{"compound": "Zn₂Be₂Se₃Te", "space_group": "R3m, #160", "method": "PET-MAD-S 1.6 (machine-learned potential)", "softest optical mode frequency at q = 0 (negative if unstable) [1/cm]": 44.19}
{"compound": "In₃Ru", "space_group": "P4₂/mnm, #136", "method": "GGA-PBEsol", "softest optical mode frequency at q = 0 (negative if unstable) [1/cm]": 47.87}
{"compound": "ZnVCaF₆", "space_group": "P312, #149", "system": "lattice fixed to that of SrVZnF₆", "method": "MACE-MPA-0+D3(BJ) (machine-learned potential)", "softest optical mode frequency at q = 0 (negative if unstable) [1/cm]": 124.5}
{"compound": "In₂Mg₂S₃Te₂", "space_group": "P3̄m1, #164", "method": "rev-vdW-DF2", "softest optical mode frequency at q = 0 (negative if unstable) [1/cm]": 20.03}
{"compound": "NbMoSeTe3", "space_group": "P3m1", "method": "rVV10", "softest optical mode frequency at q = 0 (negative if unstable) [1/cm]": 20.58}
{"compound": "Rh₂BaAs₂", "space_group": "I4/mmm, #139", "system": "lattice fixed to that of BaRh₂P₂", "method": "GGA-PBEsol", "softest optical mode frequency at q = 0 (negative if unstable) [1/cm]": 101.3}
{"compound": "PtTi₃Se₈", "space_group": "P3̄m1, #164", "system": "lattice fixed to that of Hf₃PtSe₈", "method": "r2SCAN+D3(BJ)", "softest optical mode frequency at q = 0 (negative if unstable) [1/cm]": 13.09}
{"compound": "Al4AsP3", "space_group": "Amm2", "method": "GGA-PBEsol", "softest optical mode frequency at q = 0 (negative if unstable) [1/cm]": 81.54, "mean electronic dielectric constant ε_∞": 8.633, "orientationally averaged refractive index in the long-wavelength limit": 2.938}
{"compound": "AlCuPdRh", "space_group": "F4̄3m, #216", "system": "at 12 GPa", "method": "PET-MAD-S 1.6 (machine-learned potential)", "softest optical mode frequency at q = 0 (negative if unstable) [1/cm]": 202.5}
{"compound": "Nb₂MgSi₂", "space_group": "P4/mbm, #127", "method": "HSE", "softest optical mode frequency at q = 0 (negative if unstable) [1/cm]": 127.1}
{"compound": "Bi₆In₃CaSr₂", "space_group": "C2/m, #12", "system": "sheared by +4.5% between the [001] and [010] axes", "method": "r²SCAN", "softest optical mode frequency at q = 0 (negative if unstable) [1/cm]": 14.93}
{"compound": "Au₂Pt₂Mo", "space_group": "P3̄m1, #164", "method": "GGA-PBEsol", "softest optical mode frequency at q = 0 (negative if unstable) [1/cm]": 33.13}
{"compound": "NbTiO₄", "space_group": "Cmmm, #65", "method": "HSE", "remark": "doubtful: the run may have ended in a false, metastable or unconverged electronic or spin state", "softest optical mode frequency at q = 0 (negative if unstable) [1/cm]": 71.46}
{"compound": "SeO3", "space_group": "P21/c", "method": "rVV10", "softest optical mode frequency at q = 0 (negative if unstable) [1/cm]": 44.47}
{"compound": "SnAuCu", "space_group": "I4/mmm, #139", "method": "GGA-PBEsol", "softest optical mode frequency at q = 0 (negative if unstable) [1/cm]": 40.50}
{"compound": "Ag₃BaSi", "space_group": "I4mm, #107", "method": "PET-OMAD-S (machine-learned potential)", "softest optical mode frequency at q = 0 (negative if unstable) [1/cm]": 44.41}
{"compound": "Ti5MoCo4", "space_group": "P4/mmm", "system": "-0.75% biaxial strain in the (110) plane", "method": "EAM (force field)", "softest optical mode frequency at q = 0 (negative if unstable) [1/cm]": 74.52}
{"compound": "InYOSe₂", "space_group": "P4/nmm, #129", "method": "MACE-MPA-0 (machine-learned potential)", "softest optical mode frequency at q = 0 (negative if unstable) [1/cm]": 27.34}
{"compound": "LuY₂LaO₆", "space_group": "P3m1, #156", "system": "(0001) in-plane biaxial strain of -1%", "method": "GGA-PBEsol", "softest optical mode frequency at q = 0 (negative if unstable) [1/cm]": 67.21, "mean electronic dielectric constant ε_∞": 4.661, "orientationally averaged refractive index in the long-wavelength limit": 2.159, "double refraction (n_e − n_o)": -0.041}
{"compound": "Ni₅Cr", "space_group": "P6̄2m, #189", "method": "GGA-PBEsol", "softest optical mode frequency at q = 0 (negative if unstable) [1/cm]": 158.2}
{"compound": "Lu₂Ba₂O₅", "space_group": "P4/mmm, #123", "system": "(001) in-plane biaxial strain of +3%", "method": "r2SCAN+D4", "softest optical mode frequency at q = 0 (negative if unstable) [1/cm]": 13.67, "mean electronic dielectric constant ε_∞": 4.013, "orientationally averaged refractive index in the long-wavelength limit": 2.003, "double refraction (n_e − n_o)": 0.040}
{"compound": "2H graphite (C)", "system": "initial symmetry P63/mmc", "method": "rev-vdW-DF2", "softest optical mode frequency at q = 0 (negative if unstable) [1/cm]": 46.45}
{"compound": "Sn₄CdSeTe₄", "space_group": "I4mm, #107", "method": "PET-OMAD-S (machine-learned potential)", "softest optical mode frequency at q = 0 (negative if unstable) [1/cm]": -47.79}
{"compound": "AlGa₃As₂Sb₂", "space_group": "R3m, #160", "method": "GAM", "softest optical mode frequency at q = 0 (negative if unstable) [1/cm]": 44.18}